DFT results

Crystal; System; Method; Remark; C_Q (e²qQ/h) of ⁶⁷Zn [MHz]; Quadrupolar asymmetry parameter ηQ
amorphous InGaZnO4; "Zn atom (bonded to 3 O; 3.51 Å from the defect) at an O vacancy (charge 0; the missing O was bonded to 2 In and 1 Zn; nearest metals Zn at 1.7 Å, In at 1.8 Å, In at 2.2 Å, Zn at 2.7 Å and Zn at 3.1 Å)"; r²SCAN; "such values missed their lab check; a learned potential made the glass"; 52.3; 0.25